First-principles data

compound  space group  system  functional  remark  result  lab value
SbSiTe2Y4  P2/m  P_Te defect (site 2 of 2), 8.33% P  DFT-HSE06  -  DOS near E_F (about ±0.4 eV) 0.215 states/eV per atom  -
Sc3Ir2Sn  P4/mmm  -  DFT (LDA)  -  DOS near E_F (about ±0.2 eV) 0.440 states/eV per atom  -
AuBO2  C2/c  -  rev-vdW-DF2  -  ΔE_f -1.39 eV/atom  -
C2F6MgO6S2  R-3  -  LAK  doubtful: it includes the strain energy of another functional's geometry  ΔE_f -1.80 eV/atom  -
Hf6VZn5  Cmmm  (0 1 0) surface, 20.8 Å film  DFT-PBEsol  -  average nearest-neighbor distance 2.757 Å; extent of the slab's atomic coordinates along the surface normal 18.55 Å; minimum distance between any two atoms 2.591 Å  -
CoSiSr  P4/nmm  -  DFT-PBEsol  -  DOS near E_F (about ±0.4 eV) 0.615 states/eV per atom  -
Bi2CaO2Sr4  P4/mmm  -  DFT-PBEsol  -  S-wave velocity of the polycrystalline material 2.229 km/s; Debye temperature Θ_D from the average sound velocity 244.4 K  -
BHf  Cmcm  (1 0 0) surface, 10.5 Å film  HSEsol  -  computed band-gap energy 0.00 eV  bulk BHf (cubic, Fm-3m): band gap = 0 eV (a metal, no gap)
MgHgBeS3  P3m1  (11-20) surface, 5.8 Å film  MACE-MPA-0 (machine-learned potential)  -  specific surface energy 0.27 J/m2  -
ordered WS1.5Te0.5  C2/m  sheet, 1 layer  HSE12s  doubtful  electron affinity (EA) 4.25 eV  -
Cu4La3Ru2  C2/m  (0 1 0) surface, 4.2 Å film  vdW-DF3-opt2  -  work function Φ 3.53 eV  -
MgNi2Si2Y  P-3m1  (10-10) surface, 17.4 Å film  DFT-HSE06  -  work function Φ 4.68 eV  -
Cd2MgSe5Sn2  R3m  (11-20) surface, 6.1 Å film  DFT-r2SCAN  -  electron affinity (EA) 4.48 eV  -
D022 NbAl3  I4/mmm  La substituting for Nb, 1 in 9  OFR2  doubtful: it includes the strain energy of another functional's geometry  substitution energy E_sub 2.63 eV  -
Al5NiTi  P4/mmm  Ag_Ni defect, 1 in 4  HISS  -  DOS near E_F (about ±0.4 eV) 0.350 states/eV per atom  -
monoclinic LaO4Ta  -  C_O defect (site 3 of 4), 6.25% C  PBEsol+SOC  -  net μ_spin per cell 1.997 Bohr magnetons; largest on-site spin moment 0.662 Bohr magnetons; maximum on-site orbital magnetic moment (absolute value) 0.003 Bohr magnetons  -